Computed values

AgCuS (copper silver sulfide) (space group Cmcm), -1% equibiaxial strain in (001) by PBEsol (remark: without LO-TO splitting) → highest optical phonon frequency at Γ 317 cm-1
SnHgSe2 (space group I-42d) by LDA (remark: without LO-TO splitting) → highest optical phonon frequency at Γ 172 cm-1
MnFeCo2Pd4 (space group Pmm2) by SevenNet-0 (machine-learned potential) (remark: without LO-TO splitting) → highest optical phonon frequency at Γ 221 cm-1
CaLaYCu6 (space group P6/mmm) by r2SCAN (remark: without LO-TO splitting) → highest optical phonon frequency at Γ 226 cm-1
In2PSb (space group P3m1) by PET-MAD-S 1.6 (machine-learned potential) (remark: without LO-TO splitting) → highest optical phonon frequency at Γ 315 cm-1
CaZrO3 (calcium zirconium trioxide) (space group R-3c) by MACE-MPA-0 (machine-learned potential) (remark: without LO-TO splitting) → highest optical phonon frequency at Γ 741 cm-1
Sr3Hf2Se7 (space group I4/mmm) by PET-OMat-S (machine-learned potential) (remark: without LO-TO splitting) → highest optical phonon frequency at Γ 226 cm-1
PbCoC2O6 (space group R-3m) by SevenNet-l3i5 (machine-learned potential) (remark: without LO-TO splitting) → highest optical phonon frequency at Γ 1353 cm-1
C10H6B2F4N4 (space group C2/m), at 6 GPa by MACE-MPA-0+D3(BJ) (machine-learned potential) (remark: without LO-TO splitting) → highest optical phonon frequency at Γ 3483 cm-1
Mn2V3GaS8 (space group R-3m) by MACE-MPA-0 (machine-learned potential) (remark: not the ground state; without LO-TO splitting) → highest optical phonon frequency at Γ 330 cm-1
tetragonal calcium titanium trioxide, uniaxial strain ∥ [110]: +0.75% by r2SCAN (remark: without LO-TO splitting) → highest optical phonon frequency at Γ 841 cm-1
AgIrS2 (space group P-3m1) by PBEsol (remark: without LO-TO splitting) → highest optical phonon frequency at Γ 322 cm-1